At the r2SCAN level, La$_{2}$MgPt$_{3}$Al$_{4}$ (space group P$\bar{4}$m2) shows a mean atoms-in-molecules (AIM) charge on La of 1.55 e, a mean atoms-in-molecules (AIM) charge on Mg of 1.47 e, a mean atoms-in-molecules (AIM) charge on Pt of -3.12 e and a mean atoms-in-molecules (AIM) charge on Al of 1.19 e. At the r2SCAN+U level, Li$_{2}$MgMn$_{3}$O$_{8}$ (space group P4$_{3}$32) shows a ratio of bulk modulus to shear modulus of 1.69, a longitudinal acoustic velocity of 7.69 km s⁻¹, a shear-wave speed c$_{s}$ of 4.42 km s⁻¹, an average sound speed v$_{avg}$ of 4.91 km s⁻¹, a Debye temperature (Θ$_{D}$) of 684 K and a minimum lattice contribution to the thermal conductivity of 2.0 W/(m K).